Computed values

[DFT-PBEsol] Ru6Cd5P (space group Immm), at 20 GPa: magnetic moment per atom = 0.00 Bohr magnetons per atom
[PET-MAD-S 1.6 (machine-learned potential)] Ga4AlP3Sb2 (space group Imm2): polycrystalline shear modulus in the Voigt-Reuss-Hill approximation = 39.87 GPa, VRH Young's modulus = 99.49 GPa, Poisson's ratio from the Hill-averaged bulk and shear moduli = 0.248, empirically estimated Vickers hardness = 6.020 GPa, longitudinal wave velocity of the polycrystalline aggregate = 5.119 km/s, polycrystalline transverse sound velocity = 2.964 km/s
[DFT-PBEsol] BiCuO2 (space group R-3m): Debye temperature from elastic constants = 210.6 K
[OFR2] Rb2ReF6 (space group P-3m1), cell parameters taken from K2ReF6: magnetic moment per atom = 0.33 Bohr magnetons per atom
[PET-OMAD-S (machine-learned potential)] AuAg2Sn4 (space group C2/m): B0 = 70 GPa
[DFT-PBEsol] CaIn2CdCl6 (space group R3): stiffness matrix element C33 = 26.08 GPa, stiffness matrix element C44 = 10.13 GPa, Poisson's ratio from the Hill-averaged bulk and shear moduli = 0.368, longitudinal wave velocity of the polycrystalline aggregate = 3.242 km/s, polycrystalline transverse sound velocity = 1.483 km/s, Debye temperature from elastic constants = 164.2 K
[LAK] Ti5Mo3 (space group P4/mmm), under uniaxial strain of -2.25% in the [001] direction: electronic DOS in a window of about ±0.2 eV centered on the Fermi energy = 1.449 states/eV per atom
[DFT-HSE06] YUO4 (space group P4/mmm) (remark: doubtful): calculated band gap = 0.00 eV